DFT results

According to HSE06, the (110) surface of BaYIn2 (space group P4/mmm) (5.5 Å slab) has a calculated electronic band gap of 0.00 eV.

According to OFR2, Hf5Te4Se4 (space group C2/m) (remark: doubtful: it includes the strain energy of another functional's geometry) has a mixing enthalpy with respect to C2/m Hf5Te8 and C2/m Hf5Se8 of 20.15 meV/atom.

According to HSE06, the neutral V_Cu defect (site 4 of 4) in hexagonal Cu3P (supercell of 24 atoms) has a near-Fermi-level density of states (DOS, window half-width ≈ 0.4 eV) of 0.125 states/eV per atom.

At the r2SCAN+D3(BJ) level, the Sn_Al defect (site 4 of 4) in InAl2PAs2 (space group P3m1) (sublattice concentration 1/16) (remark: doubtful: the moment doesn't fit the electron count, so bands are partly filled on this k-mesh) shows a net magnetic moment of the simulation cell (spin only) of 0.556 μB and a maximum site-projected spin moment of 0.083 μB.

According to PBEsol0+SOC, the neutral V_O defect (site 3 of 8) in Sr3CaSn4O12 (space group Pm) (supercell of 40 atoms) has a calculated maximum gap around the Fermi energy of 2.396 eV and a calculated electronic gap between occupied and empty levels of 2.396 eV.

At the HSE06 level, the neutral Cd_Hg defect in MgCd2HgSe4 (space group Pmm2) (32-atom host supercell, chemical potentials taken from the elemental phases) (remark: doubtful: it includes the strain energy of another functional's geometry) shows a formation energy of -0.91 eV.

At the PBEsol level, Pd2ZnIn2 (space group P4/mbm) (remark: without LO-TO splitting) shows a highest Γ-point phonon frequency of 205 cm-1.

At the r2SCAN+D3(BJ) level, the neutral V_Ca defect (site 1 of 2) in CaF2 (space group P-62m) (F-rich case, periodic cell with 27 atoms) shows a formation energy of 2.52 eV.

At the LDA level, the (100) surface of SrMgAg (space group Pnma) (7.7 Å slab) shows a work function φ of 3.54 eV.

At the HSE06 level, the (100) surface of Cu2HfS2Se (space group C2/m) (9.2 Å film) shows a conduction band minimum below the vacuum level of 3.38 eV.

At the BEEF-vdW level, Cu2FeSnS4 (space group I-42m) (remark: not the ground state) shows a maximum site-projected spin moment of 3.173 μB.

According to PBEsol, Ga substituting for Si in SiP2O7 (space group P21/c) (1 in 4) has a substitution energy E_sub of 4.34 eV.

According to HSE06, the neutral Hg_Ba defect (7-fold site) in Ba2HgSb2 (space group Cmc2_1) (supercell of 30 atoms) has a calculated maximum gap around the Fermi energy of 0.513 eV and a calculated electronic gap between occupied and empty levels of 0.513 eV.

According to WC, the (100) surface of Si3Ge2Sn (space group I-4m2) (H-passivated thin film, t = 6.0 Å) has a conduction band minimum below the vacuum level of 3.43 eV.

According to HSE06, the neutral V_O defect (site 1 of 4) in TiGe3O8 (space group P2/m) (supercell of 48 atoms) has a calculated maximum gap around the Fermi energy of 1.922 eV and a calculated electronic gap between occupied and empty levels of 1.922 eV.

At the HSE03 level, the Fe_In defect (site 1 of 2) in InBP2 (space group P3m1) (sublattice concentration 1/8) shows a near-Fermi-level density of states (DOS, window half-width ≈ 0.4 eV) of 0.111 states/eV per atom.